Compound & Space group & Theory & Remark & Mixing energy relative to NbRhNi$_4$ and NbRhCo$_4$ in the F$\bar{4}$3m structure [meV per atom] \\
\hline
NbRhCo2Ni2 & Imm2 & HISS & doubtful: the cells may be in different spin or electronic states, so their differences needn't come from the stated change & -137.7 \\